Within DFT (PBEsol), ZrNiCuAl (P-3m1) is found to have an elastic constant C33 of 251.2 GPa, an elastic constant C44 of 64.59 GPa, a Poisson's ratio (Hill average) of 0.292, a longitudinal speed of sound in a polycrystal of 6.012 km/s, a transverse speed of sound in a polycrystal of 3.256 km/s and an elastic Debye temperature of 442.1 K.
Within DFT (PBEsol), Ti₂TaZrGe₂ (P4mm) is found to have an elastic constant C33 of 313.4 GPa, an elastic constant C44 of 87.29 GPa and a Poisson's ratio (Hill average) of 0.298.